DFT results

Crystal; Symmetry; System; Theory; Result
Mo6Ag(010) slab; Fmmm; 8.8 Å slab; GGA-PBEsol; specific surface energy 2.7 J m⁻²
Ti4NiZn; P4/mmm; -; GGA-PBEsol; "elastic stiffness constant C33 151.3 GPa; elastic stiffness constant C44 88.18 GPa; Poisson's ratio from the Hill-averaged bulk and shear moduli 0.323; polycrystalline longitudinal sound velocity 5.979 km/s; transverse acoustic velocity v_T in polycrystalline form 3.060 km/s; Debye temperature (elastic) 414.8 K"
Pd3NiSb8; R-3; neutral Sb-on-Pd antisite, periodic cell with 24 atoms; r²SCAN; "mean outward displacement of first-shell atoms from the defect site 0.207 angstrom; maximum displacement of a host atom from its unrelaxed position 0.210 angstrom"
MoNi2Al(110) slab; P4/mmm; 7.6 Å slab; GGA-PBEsol; DOS near E_F (about ±0.2 eV) 0.808 states/eV per atom